formula	system	method	remark	result
calcium-doped wurtzite ZnS (41.7% of cation sites)	stress-free, Zn28Ca20S48 SQS supercell, one configuration	DFT (LDA)	not checked against measurements	static permittivity perpendicular to c (at fixed strain) 9.57; static permittivity along c (at fixed strain) 12.08; optical permittivity perpendicular to c 5.39; optical permittivity along c 5.58
wurtzite-type ZnO substituted with lithium on 4.17% of the cation sites and compensating oxygen vacancies on 2.08% of the oxygen sites	stress-free, Zn46Li2O47 SQS supercell, one configuration	hybrid DFT (HSE06)	not checked against measurements	static permittivity perpendicular to c (at fixed strain) 7.93; static permittivity along c (at fixed strain) 8.97
wurtzite ZnO with scandium substituted on 8.33% of cation sites and a compensating cation-vacancy concentration of 4.17% of cation sites	stress-free, Zn42Sc4O48 SQS supercell, one configuration	DFT (r2SCAN)	not checked against measurements	static permittivity perpendicular to c (at fixed strain) 8.58; static permittivity along c (at fixed strain) 13.86
wurtzite ZnO with Zr on 4.17% of the cation sites and compensating vacancies on 4.17% of the cation sites	stress-free, one quasi-random Zn44Zr2O48 cell	DFT-PBEsol	not checked against measurements; the gap is narrow, which makes responses unsure	static permittivity perpendicular to c (at fixed strain) 10.16; static permittivity along c (at fixed strain) 11.94